Calculated properties

According to HSE06, a H–Au defect pair (H$_\text{i}$–Au$_\text{Si}$) in Si (charge +1, spin 1/2, about C1 symmetry, nucleus: Si with 3 Si at 2.33 to 2.36 Å and 1 Au at 2.49 Å, with the most spin) (remark: the isotropic part lacks core polarization) has a Fermi-contact hyperfine coupling a for silicon-29 of -103 MHz and an anisotropic ²⁹Si hyperfine constant b (A∥ = a + 2b) of -33.5 MHz. At the PBEsol on HSE06 geometries level, interstitial N next to interstitial O in 4H-SiC (P63mc) (4H polytype, charge +2, spin 1/2, about Cs symmetry, nucleus: Si with 4 C at 1.86 to 1.97 Å, 2.81 Å from the atom with the most spin, mean of 2 alike) (remark: the isotropic part lacks core polarization) shows a Fermi-contact hyperfine coupling a for silicon-29 of -40.0 MHz and an anisotropic ²⁹Si hyperfine constant b (A∥ = a + 2b) of -7.57 MHz. At the PBEsol on HSE06 geometries level, a vanadium-for-Si substitution in low quartz (SiO$_2$) (charge 0, spin 1/2, about C2 symmetry, nucleus: Si with 4 O at 1.61 to 1.62 Å, 3.18 Å from the atom with the most spin, mean of 2 alike) (remark: the isotropic part lacks core polarization) shows a Fermi-contact hyperfine coupling a for silicon-29 of -5.03 MHz and an anisotropic ²⁹Si hyperfine constant b (A∥ = a + 2b) of -0.96 MHz. According to DD-PBE0 on HSE06 geometries, a vacancy–O defect pair (V$_\text{Si}$–O$_\text{N}$) in Si$_2$N$_2$O (Cmc2$_1$) (charge 0, spin 1/2, about C1 symmetry, nucleus: Si with 1 O at 1.61 Å and 3 N at 1.69 to 1.79 Å, 2.51 Å from the atom with the most spin) (remark: the isotropic part lacks core polarization) has a Fermi-contact hyperfine coupling a for silicon-29 of -13.4 MHz and an anisotropic ²⁹Si hyperfine constant b (A∥ = a + 2b) of -1.86 MHz. According to DD-PBE0 on HSE06 geometries, an O–vacancy defect pair (O$_\text{i}$–V$_\text{Si}$) in beta-Si$_3$N$_4$ (P6$_3$/m) (charge -3, spin 1/2, about Cs symmetry, nucleus: Si with 4 N at 1.73 to 1.75 Å, 2.86 Å from the atom with the most spin) (remark: the isotropic part lacks core polarization) has a Fermi-contact hyperfine coupling a for silicon-29 of 0.88 MHz and an anisotropic ²⁹Si hyperfine constant b (A∥ = a + 2b) of -0.67 MHz. According to HSE06, a vacancy–Si defect pair (V$_\text{O}$–Si$_\text{Al}$) in alpha-Al$_2$O$_3$ (R-3c) (charge 0, spin 1/2, about C1 symmetry, nucleus: Si with 3 O at 1.78 to 1.93 Å, part of the defect and with the most spin) (remark: this charge is never the stable one; the isotropic part lacks core polarization) has a Fermi-contact hyperfine coupling a for silicon-29 of -1703 MHz and an anisotropic ²⁹Si hyperfine constant b (A∥ = a + 2b) of -14.2 MHz. According to DD-PBE0 on HSE06 geometries, a vacancy–N defect pair (V$_\text{O}$–N$_\text{O}$) in zircon-type HfSiO$_4$ (charge 0, spin 1/2, about Cs symmetry, nucleus: Si with 4 O at 1.63 to 1.65 Å, 5.5 Å from the atom with the most spin) (remark: this charge is never the stable one; the isotropic part lacks core polarization) has a Fermi-contact hyperfine coupling a for silicon-29 of -11.6 MHz and an anisotropic ²⁹Si hyperfine constant b (A∥ = a + 2b) of -0.51 MHz. According to HSE06, interstitial C in zinc-blende SiGe (F-43m) (an ordered alloy, charge +1, spin 1/2, about C2v symmetry, nucleus: Si with 1 C at 1.84 Å and 3 Ge at 2.38 to 2.52 Å, 1.84 Å from the atom with the most spin, mean of 2 alike) (remark: sensitive to the k-mesh; rough, as it's sensitive to the k-mesh; the isotropic part lacks core polarization) has a Fermi-contact hyperfine coupling a for silicon-29 of 33.7 MHz and an anisotropic ²⁹Si hyperfine constant b (A∥ = a + 2b) of -0.66 MHz.